{"compound": "Si3N4/Al0.25Ga0.75N (polar faces)", "system": "N atom (bonded to 1 H at 1.02 Å and 3 Si at 1.79 to 1.90 Å; 3.5 Å from the defect's centre; 3.2 Å into the amorphous Si3N4 from the interface at the metal face (0001) of Al0.25Ga0.75N) at an N vacancy (charge -1; 3.4 Å into the amorphous Si3N4 from the interface at the metal face (0001) of Al0.25Ga0.75N) in a stack", "method": "HSE06 hybrid DFT", "remark": "one small model of the interface", "IAO-derived net atomic charge q(N) in the ground state [e]": -0.94}
{"compound": "structural model 2 of the SiO2 film on Si3N4", "system": "N atom (bonded to 1 N at 1.55 Å and 3 Si at 1.80 to 1.91 Å; 1.5 Å from the defect's centre; 6.3 Å into the amorphous Si3N4 from the interface) at an N dangling bond (backed by two Si) (charge +1; 5.3 Å into the amorphous Si3N4 from the interface) in a stack", "method": "HSE06 hybrid DFT", "remark": "one small model of the interface", "IAO-derived net atomic charge q(N) in the ground state [e]": -0.70}
{"compound": "Si3N4-on-silicon system with (001) substrate orientation", "system": "N atom (bonded to 3 Si at 1.70 to 1.73 Å; 3.8 Å into the amorphous Si3N4 from the interface) in a stack", "method": "HSE06 hybrid DFT", "remark": "one small model of the interface", "IAO-derived net atomic charge q(N) in the ground state [e]": -1.15}